Calculated properties

PET-OMat-S (machine-learned potential) run on SnGe(112̄0) (No. 166), H-passivated thin film, t = 6.5 Å finished: surface energy referenced to the bulk and molecular H₂ = 0.223 J m⁻²
DFT-PBE run on SiGe (P3m1), (11-20) surface, 6.0 Å film, hydrogen-capped finished: surface energy referenced to the bulk and molecular H₂ = 0.220 J m⁻²